Calculated properties

Compound & Symmetry & Theory & Result \\
\hline
TmCo₄B₄ & #137 & r2SCAN meta-GGA & 5d-projected electron count per Tm site in the occupied bands 2.2; centre of gravity of the occupied Tm 5d states with respect to the Fermi energy -3.94 eV; 3d-projected electron count per Co site in the occupied bands 7.8; centre of gravity of the occupied Co 3d states with respect to the Fermi energy -2.49 eV; 2p-projected electron count per B site in the occupied bands 2.6; centre of gravity of the occupied B 2p states with respect to the Fermi energy -4.67 eV \\
MoFePt₄ & #12 & r2SCAN meta-GGA & magnitude of the Mo spin magnetic moment with spin-orbit coupling 0.25 μ_B; magnitude of the Fe spin magnetic moment with spin-orbit coupling 3.32 μ_B \\
SiBCNH₃Cl₅ & #11 & r2SCAN+rVV10 & me* (7° from a*) 2.5 m₀; electron mass parallel to the b-axis 3.0 m₀; electron effective mass in a direction tilted 7 degrees from the c axis 10 m₀ \\
LiMnPu2O8 & Cmmm & r2SCAN+U & magnetic moment at the Mn site 3.27 μ_B; magnetic moment at the Pu site 2.08 μ_B \\
C₁₈H₁₄N₄O₂S & #2 & r2SCAN+rVV10 shifted to the HSE06 gap & n∞ 1.90; electronic contribution to the dielectric constant 3.62; n at 589 nm 2.06; birefringence in the long-wavelength limit 0.358; birefringence (λ = 589 nm) 0.578; direct-transition absorption onset at α = 1 × 10⁴ cm⁻¹ 2.29 eV \\
BaMg₃Ga₂ & #71 & r2SCAN meta-GGA & G 22.5 GPa; tensile modulus 56.6 GPa; transverse contraction ratio 0.26; mass density 3.93 g/cm^3; hydrostatic bulk modulus 39.1 GPa; universal anisotropy index A^U 2.0 \\
NiCu₃ & #10 & r2SCAN meta-GGA & density of states at the Fermi level 0.47 per eV per atom \\
SrPt₃Al₂ & #191 & r2SCAN meta-GGA & C11 231 GPa; C12 75.9 GPa; C13 92.4 GPa; C33 281 GPa; C44 68.6 GPa \\